r2SCAN+rVV10 run on gallium bromide (Ga3Br5) in P4/mmm, No. 123 finished: crystallographic density D_x = 4.71 g cm⁻³, E_hull (compound itself excluded from the hull) = 226 meV atom⁻¹, E_coh = 2.62 eV/atom, DOS(E_F) = 0.11 per eV per atom
r2SCAN run on BaAu2GeS4 in Pban, No. 50 finished: crystallographic density D_x = 5.72 g cm⁻³, E_hull (compound itself excluded from the hull) = 32 meV atom⁻¹, E_coh = 3.93 eV/atom